Computed values

Within PET-MAD-S 1.6 (machine-learned potential), Hf₃P (hafnium phosphide) (space group Cmcm) is found to have a Hill shear modulus of 70.52 GPa, an E_Hill of 177.3 GPa, an isotropic Poisson ratio (VRH) of 0.257, an aggregate compressional wave velocity V_P of 4.182 km s⁻¹, a polycrystalline shear wave velocity of 2.392 km s⁻¹ and a θ_D^el of 296.1 K. Within PET-OMat-S (machine-learned potential), the Ti-Fe-Al compound Ti₃Fe₂Al (space group P4/mmm) is found to have a Hill shear modulus of 47.87 GPa, an E_Hill of 128.8 GPa, a stiffness matrix element C11 of 221.9 GPa, a stiffness matrix element C12 of 71.22 GPa, a stiffness matrix element C13 of 128.4 GPa and a stiffness matrix element C33 of 150.8 GPa. Within PET-OMat-S (machine-learned potential), the Ba-La-Co compound BaLa₂Co (space group R-3m) is found to have a Hill shear modulus of 7.68 GPa, an E_Hill of 20.10 GPa, a stiffness matrix element C11 of 38.84 GPa, a stiffness matrix element C12 of 14.83 GPa, a stiffness matrix element C13 of 7.36 GPa and a stiffness matrix element C33 of 26.47 GPa. Within GGA-PBEsol, Rb2KTa2NbO9 (space group P3m1) is found to have a Hill shear modulus of 40.79 GPa, an E_Hill of 111.5 GPa, a stiffness matrix element C11 of 255.1 GPa, a stiffness matrix element C12 of 102.6 GPa, a stiffness matrix element C13 of 70.95 GPa and a stiffness matrix element C33 of 261.4 GPa. Within r²SCAN, Ga3AlPN2As (space group Pm) is found to have a Hill shear modulus of 69.54 GPa, an E_Hill of 175.3 GPa, a mixing enthalpy with respect to Pm Ga₃AlP₃As and Pm Ga₃AlN₃As of 23.15 meV atom⁻¹, an isotropic Poisson ratio (VRH) of 0.260, a Vickers hardness (empirical model) of 10.50 GPa and an aggregate compressional wave velocity V_P of 6.620 km s⁻¹. Within PET-OMat-S (machine-learned potential), the Ti-Zn-In compound TiZnIn₂ (space group P4/mmm) is found to have a Hill shear modulus of 40.21 GPa, an E_Hill of 103.2 GPa, a stiffness matrix element C11 of 130.5 GPa, a stiffness matrix element C12 of 52.20 GPa, a stiffness matrix element C13 of 54.17 GPa and a stiffness matrix element C33 of 131.5 GPa. Within r²SCAN, chalcopyrite cadmium germanium phosphide is found to have a Hill shear modulus of 39.22 GPa, an E_Hill of 100.1 GPa, a stiffness matrix element C11 of 113.4 GPa, a stiffness matrix element C12 of 53.95 GPa, a stiffness matrix element C13 of 58.58 GPa and a stiffness matrix element C33 of 100.6 GPa. scheelite-type BaWO4 (space group I41/a) was studied in r²SCAN, where its Hill shear modulus equals 26.19 GPa, its E_Hill equals 69.06 GPa, its stiffness matrix element C11 equals 98.82 GPa, its stiffness matrix element C12 equals 58.10 GPa, its stiffness matrix element C13 equals 44.08 GPa and its stiffness matrix element C33 equals 85.00 GPa. the Sc-Zr-In compound ScZr₃In₃ (space group P6₃/m) was studied in GGA-PBEsol, where its Hill shear modulus equals 31.14 GPa, its E_Hill equals 83.62 GPa, its stiffness matrix element C11 equals 132.4 GPa, its stiffness matrix element C12 equals 61.94 GPa, its stiffness matrix element C13 equals 65.89 GPa and its stiffness matrix element C33 equals 147.0 GPa. Rb₃AuI₂ (rubidium gold iodide) (space group I4/mmm) was studied in PET-MAD-S 1.6+D3(BJ) (machine-learned potential), where its Hill shear modulus equals 5.89 GPa, its E_Hill equals 15.03 GPa, its stiffness matrix element C11 equals 19.47 GPa, its stiffness matrix element C12 equals 13.13 GPa, its stiffness matrix element C13 equals 1.01 GPa and its stiffness matrix element C33 equals 31.30 GPa. Fe3Ge2 (space group R-3m) was studied in r²SCAN (remark: doubtful), where its Hill shear modulus equals 75.39 GPa, its E_Hill equals 187.6 GPa, its stiffness matrix element C11 equals 263.4 GPa, its stiffness matrix element C12 equals 88.65 GPa, its stiffness matrix element C13 equals 45.97 GPa and its stiffness matrix element C33 equals 223.4 GPa. Pt5AgZn6 (space group Cmmm) was studied in PET-OMAD-S (machine-learned potential), where its Hill shear modulus equals 61.36 GPa, its E_Hill equals 164.5 GPa, its isotropic Poisson ratio (VRH) equals 0.341, its aggregate compressional wave velocity V_P equals 4.189 km s⁻¹, its polycrystalline shear wave velocity equals 2.059 km s⁻¹ and its θ_D^el equals 284.9 K. Within GGA-PBEsol, Bi₂CdMgNaRb (space group Pmm2) is found to have a Hill shear modulus of 8.97 GPa, an E_Hill of 22.97 GPa, a mixing enthalpy with respect to P4mm RbNaMg₂Bi₂ and P4mm RbNaCd₂Bi₂ of -8.559 meV atom⁻¹, an isotropic Poisson ratio (VRH) of 0.281, an aggregate compressional wave velocity V_P of 2.298 km s⁻¹ and a polycrystalline shear wave velocity of 1.269 km s⁻¹. the Au-Cu compound Au₅Cu₂ (space group C2/c) was studied in PET-OMAD-S (machine-learned potential), where its Hill shear modulus equals 29.51 GPa, its E_Hill equals 83.40 GPa, its isotropic Poisson ratio (VRH) equals 0.413, its aggregate compressional wave velocity V_P equals 3.422 km s⁻¹, its polycrystalline shear wave velocity equals 1.317 km s⁻¹ and its θ_D^el equals 178.3 K. V3PO7 (space group R3m) was studied in SevenNet-l3i5 (machine-learned potential), where its Hill shear modulus equals 29.72 GPa, its E_Hill equals 82.91 GPa, its stiffness matrix element C11 equals 143.6 GPa, its stiffness matrix element C12 equals 108.7 GPa, its stiffness matrix element C13 equals 124.8 GPa and its stiffness matrix element C33 equals 224.1 GPa. Co₂TiSnO₆ (cobalt titanium tin oxide) (space group R3) was studied in rigid-ion Morse (force field), where its Hill shear modulus equals 66.24 GPa, its E_Hill equals 172.9 GPa, its highest phonon frequency at q = 0 for the cell used in the calculation equals 765.3 cm^-1, its mixing enthalpy with respect to R-3 CoTiO₃ and R-3 CoSnO₃ equals 1.435 meV atom⁻¹, its isotropic Poisson ratio (VRH) equals 0.305 and its aggregate compressional wave velocity V_P equals 6.425 km s⁻¹.